First-principles data

Crystal & System & Functional & Remark & Segregation energy relative to the same defect in bulk Si (negative = favorable) [eV] \\
\hline
diffusion of the pair of substitutional As and a vacancy on Si sites along the Σ13 (510)[001] symmetric tilt grain boundary in diamond-cubic Si & charge 0 & DFT (PBEsol) & not checked against measurements & -1.17 \\